Computed values

When NbLi2F6 (P-31m, No. 162) is calculated with HSE, the electronic DOS in a window of about ±0.2 eV centered on the Fermi energy is 1.075 states/eV per atom. When SnMo2C (R3m, No. 160) is calculated with r²SCAN+rVV10, the electronic DOS in a window of about ±0.2 eV centered on the Fermi energy is 0.678 states/eV per atom and the average electron speed at the Fermi level is 4.088 10⁵ m/s.